interstitial La in a-SiOₓ with stoichiometry parameter x = 1.5, charge state q = 0, lowest-energy site per supercell, averaged over supercells by DFT-r2SCAN (remark: the glass is a bond-switching model) -> total spin moment M_tot 1 Bohr magnetons
model SiOCH: methylated a-SiO2, 2.8 Si-CH3 nm⁻², 1.4 OH nm⁻², reaction Ru(C6H6)(chd) → Ru(C6H6)* + chd (with further changes of bonds; Ru(C6H6)(chd) = (benzene)(1,3-cyclohexadiene)ruthenium), surface cell area 1.45 nm² by rev-vdW-DF2//r2SCAN+rVV10 (remark: not checked against measurements; one patch of a glass that a learned potential made; other bonds change too; the slab may have a lower form) -> reaction energy from the separated reactants to the separated products 1.43 eV
clean (110) facet of W, reaction Mo(NMe2)4 → Mo(NMe2)3* + NMe2* (Mo(NMe2)4 = tetrakis(dimethylamido)molybdenum) at a full inhibitor layer of aniline (bound by aniline → C6H6N* + ½ H2; 2.0 per nm²), less one molecule per cell,, surface cell area 1.48 nm² by rev-vdW-DF2//r2SCAN+rVV10 (remark: not checked against measurements) -> saddle-point energy relative to the isolated reactants -2.36 eV, ETS − EIS, with the adsorbed state as initial state (IS) 0.07 eV, ΔETS = ETS(with inhibitor) − ETS(without inhibitor), best site on each surface 1.88 eV, reaction energy from the separated reactants to the adsorbed products -3.00 eV
wurtzite-type AlN with scandium substituted on 27.1% of the cation sites, (0001) film, -1% biaxial strain, Al35Sc13N48 SQS cell, homogeneous polarization switching via the h-BN-like structure by HSE06 on r2SCAN+rVV10 geometries -> calculated Eg (at the transition state) 2.77 eV
interstitial O near the interface of amorphous Al2O3 on amorphous InGaZnO4, 0.8 Å into the amorphous InGaZnO4 from interface 1, bonded to 1 O at charge +2, bonded to 1 Al + 1 Ga + 1 Zn at charge -2 by DFT-HSE06 (remark: one site in one model; shallow levels aren't counted; includes a wider rearrangement of the stack; the defect moves or rebonds away from this site) -> equilibrium charge state for EF = E_VBM of a-InGaZnO4 2 e, thermodynamically stable charge state for EF at the a-InGaZnO4 CBM -2 e
the gas-phase reaction Si(OMe)3(OSiMe3) → Si(OMe)3 + OSiMe3 by PBE0-D3(BJ) (remark: not checked against measurements) -> bond dissociation enthalpy (BDE) at 298 K 573.3 kJ/mol, entropy of reaction at 298 K and 1 bar 195 J/(mol K)
Si3N4(0001) (β phase, NH2: 6.0 nm⁻², NH: 6.0 nm⁻²), Ga atom (bonded to 3 C, and to N of the surface) of intact adsorbed GaEt3, surface concentration Γ = 0.67 nm⁻² by r2SCAN+rVV10 -> shortest Ga-C bond distance 1.99 Å, maximum bond distance r_max(Ga–C) 2.01 Å, adsorbate–surface Ga–N bond length 2.14 Å, vertical distance above the highest heavy atom of the adsorbate-free surface 2.1 Å
Ti replacing Ni at the (101) twin boundary in NiSi with the MnP structure, solute on the roomiest Ni site, 1.01 nm² of boundary per solute atom by DFT-r2SCAN (remark: not checked against measurements; the solute relaxes over 1 Å off that site) -> ΔE_seg from a substitutional site in bulk NiSi (negative = attractive) -1.37 eV
Ge (Fd-3m), ordered alloy with Sn on 1 of 8 Ge sites, neutral Ge7Sn cell of symmetry P-43m, in tension along [111], other stresses relaxed by DFT-r2SCAN -> lateral strain normal to both the tensile axis and [1-10] at 15% elongation -1.4 %, lateral strain normal to both the tensile axis and [1-10] at 17.5% elongation -1.6 %, lateral strain normal to both the tensile axis and [1-10] at 20% elongation -1.9 %
Rh atom occupying an Ru site in amorphous Ru70Ta30, site-averaged by PBEsol on r2SCAN geometries (remark: the same calculation in r2SCAN missed its lab check; a learned potential made the glass; sites were chosen for an easy hop of the host's atom) -> difference in vacancy-mediated diffusion activation energy from Ru self-diffusion, taken as barrier difference less vacancy binding energy -0.15 eV
the gas-phase dissociative electron attachment e⁻ + TiCl(NMe2) → Ti(NMe2) + Cl⁻ by CCSD(T)//ωB97X-D3(BJ) (remark: not checked against measurements; a ground state's spin is unsure) -> thermochemical threshold at 0 K 1.72 eV
calcium- and silicon-codoped wurtzite GaN, with 12.5% and 12.5% of cation sites occupied, respectively, cell and ions relaxed to zero stress, single Ga36Ca6Si6N48 SQS cell by DFT (LDA) (remark: the same calculation in r2SCAN+rVV10 missed its lab check) -> εxx^∞ (x ⊥ c) 5.70, out-of-plane optical dielectric constant (parallel to c) 5.79
ZrSiO4 (I41/amd), O vacancy defect (Vac_O), defect charge of +2 by DFT-r2SCAN (remark: such values missed their lab check) -> ΔEB(O 1s) relative to the perfect crystal (initial state, mean of 2 atoms 3.4 Å from the defect centre) 0.34 eV, initial-state O 1s core-level binding energy shift relative to the pristine crystal for an atom 3.8 Å from the defect center 0.76 eV, initial-state O 1s core-level binding energy shift relative to the pristine crystal for an atom 4.2 Å from the defect center 1.53 eV, initial-state O 1s core-level binding energy shift relative to the pristine crystal for an atom 4.3 Å from the defect center 0.91 eV
two-atom system of uncharged B and Sc in free space, lowest-energy electronic solution found, vs. two non-interacting atoms by scalar-relativistic Hartree-Fock (remark: not checked against measurements) -> pair potential V(r) at r = 0.1 Å 7858.9 eV, pair potential V(r) at r = 0.125 Å 5534.7 eV, pair potential V(r) at r = 0.15 Å 4102.3 eV, pair potential V(r) at r = 0.2 Å 2459.0 eV, pair potential V(r) at r = 0.25 Å 1565.7 eV, pair potential V(r) at r = 0.3 Å 1039.9 eV
the reaction CHCHCO* → C2H2* + CO* on Rh(211) by harmonic transition-state theory on rev-vdW-DF2 (remark: this method missed its lab check on barriers) -> log10(kf/s⁻¹) at 200 °C 9.1, log10(kf/s⁻¹) at 300 °C 9.8, log10(kf/s⁻¹) at 400 °C 10.4, log10 of the reverse rate coefficient in s⁻¹ per surface site at 300 °C, for unit coverages of the reacting species -0.6
β-Ga2O3 film (C2/m phase, (100) orientation, free-standing, 6 cation layers), planes indexed in a 12.2 × 3.0 × 5.8 Å lattice, strained by -2% along both in-plane axes, bare surfaces by PBEsol on r2SCAN+rVV10 geometries (remark: not checked against measurements) -> surface energy γ (mean of both faces, relative to the equally strained crystal) 0.52 J/m^2, energy relative to the bulk β (C2/m) phase without strain 109.1 meV per cation, energy of the equally strained crystal that it was cut from relative to the bulk β (C2/m) phase without strain 17.7 meV per cation, vacuum-level difference ΔE_vac between the two sides (absolute value) 0.00 eV
an adlayer of atomic Ti on Al-terminated Al3Ti(110), 1.4 nm² cell by rev-vdW-DF2 (remark: not checked against measurements; lies above a mixture of thinner and denser layers in rev-vdW-DF2; the program warned about an electronic state) -> average formation energy per adsorbate with respect to solid Ti, 2.9 adsorbates/nm² 0.50 eV, average formation energy per adsorbate with respect to solid Ti, 4.3 adsorbates/nm² 0.53 eV, average formation energy per adsorbate with respect to solid Ti, 11.4 adsorbates/nm² 0.33 eV, average formation energy per adsorbate with respect to solid Ti, 12.9 adsorbates/nm² 0.32 eV, average formation energy per adsorbate with respect to solid Ti, 15.7 adsorbates/nm² 0.29 eV
gaseous MoH(O)Cl2 by ωB97X-D3(BJ) -> electric dipole magnitude 0.40 D
DEA reaction of an isolated Ru(C2H4) molecule yielding Ru⁻ and neutral C2H4 by PBE0-D3(BJ)//ωB97X-D3(BJ) (remark: not checked against measurements; an atom's spin-orbit lowering may be too small) -> thermochemical threshold at 0 K 0.78 eV
single Na atom on free-standing ML 1H-WSe2 with a pair of nearest-neighbour vacant Se columns by RPBE on r2SCAN+rVV10 geometries (remark: the same calculation in r2SCAN+rVV10 missed its lab check) -> depth of the deepest binding site below the free-atom energy (positive if bound) 1.72 eV, ETS − E_free atom for penetration through the sheet 0.02 eV, ΔE_min (ref. adatom on pristine sheet) -1.55 eV, ΔETS for passing through the sheet (ref. adatom on pristine sheet) 0.19 eV
the reaction Ti(N(CH3)2)4* → Ti(CH3NCH2)(N(CH3)2)3* + H* on Si-terminated C54-TiSi2(111) precovered with 17.6 Ti per nm², 1.82 nm² cell by harmonic transition-state theory on RPBE//rev-vdW-DF2 (remark: the program warned about an electronic state; the barrier may be too high, as the path starts above the reactants' lowest state; may be too fast, as any rise to the separated fragments isn't counted) -> log10(kf/s⁻¹) at 200 °C 4.1, log10(kf/s⁻¹) at 300 °C 5.5, log10(kf/s⁻¹) at 400 °C 6.5
gaseous MoCl2(OMe), name: dichloro(methoxo)molybdenum by ωB97M-V without VV10//ωB97X-D3(BJ) -> permanent dipole moment (PDM) 3.05 D
Ir(111)-(2×2) with 0.25 ML of O in fcc sites, surface Ir atom (bonded to 9 Ir, and to Cl of the adsorbate; 1.2 Å below the adsorbate-free surface's top heavy atom; one of 3 alike) beside reacted Cl2 (split into 2 × Cl (on Ir)), surface concentration Γ = 0.98 nm⁻² by RPBE ΔSCF on r2SCAN+rVV10 geometries (remark: other products may be lower) -> Ir 4f7/2 XPS peak position on a Fermi-referenced binding-energy scale calibrated with one measured line 60.63 eV, Ir 4f7/2 binding energy shift relative to the substrate peak -0.17 eV
amorphous MoO3 with 4.1 OH per nm² (a model of molybdenum's native oxide), reaction OH* + EtOH → OEt* + H2O (EtOH = ethanol), 1.46 nm² cell, gas at 10 Pa by transition-state theory on r2SCAN+rVV10 (remark: this method missed its lab check on sticking probabilities; one patch of a glass that a learned potential made) -> log10(r_net / s⁻¹) per site at 150 °C, competing reactions neglected 1.5, log10(r_net / s⁻¹) per site at 250 °C, competing reactions neglected 1.5, log10(r_net / s⁻¹) per site at 350 °C, competing reactions neglected 1.2, log10(r_net / s⁻¹) per site at 450 °C, competing reactions neglected 1.0